First-principles data

monoclinic Li5AgS4 (C2/m, monoclinic) by SevenNet-l3i5 (machine-learned potential) => wavenumber of the lowest-lying optical phonon at the Brillouin zone centre (negative if imaginary) 71.36 cm⁻¹
trigonal CdBe7S5Se3 (P3m1, trigonal) by SevenNet-0 (machine-learned potential) => wavenumber of the lowest-lying optical phonon at the Brillouin zone centre (negative if imaginary) 32.90 cm⁻¹
tetragonal La2Pd4Al3Si (P-4m2, tetragonal) by DFT-PBEsol => wavenumber of the lowest-lying optical phonon at the Brillouin zone centre (negative if imaginary) 64.51 cm⁻¹
MgIn3 (Pm-3m) by PET-OMat-S (machine-learned potential) => wavenumber of the lowest-lying optical phonon at the Brillouin zone centre (negative if imaginary) 60.56 cm⁻¹